Q: What does r2SCAN meta-GGA give for Pd5In (R32)?
A: The intrinsic resistivity at 300 K is 8.0 μΩ-cm.

Q: What does DFT (PBEsol) give for Au7Rh (Fm-3m) (keeping the Ir7Rh lattice)?
A: The intrinsic resistivity at 300 K is 4.0 μΩ-cm.

Q: What does DFT (PBEsol) give for TaTiGe2Si2 (C2/m)?
A: The intrinsic resistivity at 300 K is 18.5 μΩ-cm.

Q: What does DFT (PBEsol) give for body-centered cubic molybdenum?
A: The intrinsic resistivity at 300 K is 5.3 μΩ-cm.
In experiments on it, the resistivity is 5.17 μΩ cm (273 K).

Task: estimate the r2SCAN meta-GGA result for BaZnGe3 (I4mm).
Answer: intrinsic resistivity at 300 K 20.0 μΩ-cm

Q: What does r2SCAN meta-GGA give for VMoC2 (R3m) (keeping the TiMoC2 lattice)?
A: The intrinsic resistivity at 300 K is 32.4 μΩ-cm.

Q: What does r2SCAN meta-GGA give for Au7Cu (Fm-3m)?
A: The intrinsic resistivity at 300 K is 4.4 μΩ-cm.

Q: What does r2SCAN meta-GGA give for V5W3 (Cmmm) (keeping the Ta5W3 lattice)?
A: The intrinsic resistivity at 300 K is 43.9 μΩ-cm.